Calculated properties

formula, space group, theory, hole mass (harmonic mean over directions) [m_e], shear modulus (Hill average) [GPa], Young's modulus (Hill average) [GPa], elastic constant C11 [GPa], elastic constant C12 [GPa]
KRhSe2, P-3m1, DFT-PBEsol, 1.293, 30.92, 78.87, 114.9, 42.82